First-principles data

[r2SCAN+rVV10//rev-vdW-DF2] Rh2Si (Pnma), (011)-oriented surface, outer planes as cut: Si2/Rh2/Rh2/Rh2 at depths of 0.0/0.1/1.1/1.4 Å, axes: 5.5 × 3.9 × 7.4 Å (remark: not checked against measurements): surface energy = 2.7 J/m²
[harmonic transition-state theory on rev-vdW-DF2] reaction W(N(CH3)2)2* + H* → W(N(CH3)2)* + HN(CH3)2* on W(110) (remark: this method missed its lab check on barriers; no saddle was found on the path): log10 of the forward rate constant in s⁻¹ (200 °C, per site at unit coverages) = -9.6, log10 of the forward rate constant in s⁻¹ (300 °C, per site at unit coverages) = -5.4, log10 of the forward rate constant in s⁻¹ (400 °C, per site at unit coverages) = -2.4, log10 of the backward rate constant in s⁻¹ (300 °C, per site at unit coverages) = 9.0
[PBEsol ΔSCF on r2SCAN+rVV10 geometries] OH-terminated amorphous InGaZnO4 (6.9 OH nm⁻²), In atom (bonded to 2 O of the surface) of intact adsorbed InCp, coverage 0.86 × 10¹⁴ cm⁻² (remark: its lab check passed, but had no case like this; one small patch, and a learned potential made the glass; the surface is metastable, as it has a lower form; partly dissociated, with a bond stretched by over 18%): core-level In 3d5/2 binding-energy shift (relative to the substrate's own line) = 0.64 eV
[HSE] Si, F–As defect pair (F(i)–As(Si)), charge +1, spin 1/2, about Cs symmetry, nucleus: F with 2 Si at 1.73 to 1.84 Å, part of the defect, 1.84 Å from the atom with the most spin (remark: this charge is never the stable one; probably depends on the cell's size; rough, as it's sensitive to the k-mesh; in a test radical the isotropic part was over 25% off the all-electron value): isotropic ¹⁹F hyperfine coupling a = 245 MHz, axial ¹⁹F hyperfine coupling b (A∥ = a + 2b) = 6.64 MHz